Computed values

formula  method  remark  result
substitutional Mo on the Zr site in freestanding 1T-ZrSe₂ monolayer  r²SCAN+rVV10  -  most stable charge with Fermi level in mid gap -1 e
tin atom replacing gallium in a free-standing GaSe monolayer  rev-vdW-DF2  -  most stable charge with Fermi level in mid gap 1 e
Fe interstitial inside the layer of free-standing monolayer 1T-SnS₂  r²SCAN+rVV10  a further charge may be stable  most stable charge with Fermi level in mid gap 1 e
H on Se's site in free-standing monolayer 2H-MoSe2  HSE06  -  most stable charge with Fermi level in mid gap 0.00 e; highest stable charge 1 e; lowest stable charge -1 e
substitutional defect B_S in an unsupported 2H-WS₂ sheet one monolayer thick  r²SCAN+rVV10  -  most stable charge with Fermi level in mid gap -1 e
free-standing 2H-MoS₂ ML with Cr at one Mo site and an H atom adsorbed beside it  rev-vdW-DF2  -  most stable charge with Fermi level in mid gap 0.00 e
substitutional defect Hf_Mo in an unsupported 2H-MoTe₂ sheet one monolayer thick  rev-vdW-DF2  -  most stable charge with Fermi level in mid gap -1 e
Fe on W's site in free-standing monolayer 2H-WSe2  dielectric-dependent range-separated hybrid r²SCAN  -  most stable charge with Fermi level in mid gap 0.00 e; highest stable charge 1 e; lowest stable charge -2 e
substitutional point defect Mo_B in an unsupported h-BN monolayer  rev-vdW-DF2  -  most stable charge with Fermi level in mid gap 0.00 e
substitutional Cr on the Zr site in freestanding 1T-ZrS₂ monolayer  rev-vdW-DF2  -  most stable charge with Fermi level in mid gap -1 e
Cl on Se's site in free-standing monolayer MoSSe (Janus 2H)  HSE06  a further charge may be stable  most stable charge with Fermi level in mid gap 1 e; highest stable charge 1 e; lowest stable charge 0.00 e
N on Se's site in free-standing monolayer GeSe (puckered)  rev-vdW-DF2  -  most stable charge with Fermi level in mid gap -1 e